Computed values

1. orthorhombic CsPbCl3 in Pnma: r2SCAN+rVV10 share of the positive part of the expansion at 300 K that modes with a negative Grüneisen parameter cancel, by r2SCAN 6 %
2. LiCaYF6 in P3: r2SCAN share of the positive part of the expansion at 300 K that modes with a negative Grüneisen parameter cancel, by r2SCAN 0.0 %